Crystal; Space group; Case; Theory; Result
In₂Cu₂Sb; C2/m; Li_Cu, 1 in 12; PET-OMat-S (machine-learned potential); ΔE_sub -0.73 eV
Zn₅SeTe₄; Cm; (010) slab, 8.5 Å film; DFT-PBEsol; specific surface energy 0.33 J m⁻²
SnGe₂SiSe₈; P2; In_Ge (site 2 of 2), 1 in 8; DFT-r2SCAN; ΔE_sub 0.31 eV
SnAg₂Pd₉; P4/mmm; -; DFT-PBEsol; electronic density of states near the Fermi level (within about 0.4 eV) 0.846 states/eV per atom
ZnFeLa₂O₆; R-3; neutral Fe_La, 40-atom cell; MS-PBEl; "electronic density of states near the Fermi level (within about 0.4 eV) 0.100 states/eV per atom; degree of spin polarisation around EF -97.14 %; total spin moment per cell 13 μ_B; max. atomic spin moment ms 4.043 μ_B"
K₂B₂Se₇; P-1; neutral B_Se (site 3 of 4), 44-atom cell, from the pure elements; PET-OMat-S (machine-learned potential); formation energy 2.35 eV
BiAuPtBaSb; P2₁/m; (100) slab, 9.8 Å film; DFT-HSE06; calculated energy band gap 0.00 eV
SnPtTi₆; Pm-3; -; DFT-r2SCAN; unit-cell edge length a 5.118 Å